At the r²SCAN's bands with HSE06's correction to the gap (without spin-orbit coupling) level, 3C-SiC (F-43m) (temperature: 300, carriers: electrons, doping: 19) shows a theoretical E_g of the input bands of 2.22 eV.